We ran r2SCAN on the (100) surface of PdSi$_{2}$Ti$_{2}$ (P4/mbm) (film thickness 6.2 Å) and found that its work function is 3.78 eV.
We ran rev-vdW-DF2 on Pd2PtGe2 (Cmc21) and found that its density of states within about 0.2 eV of the Fermi level is 0.354 states/eV per atom.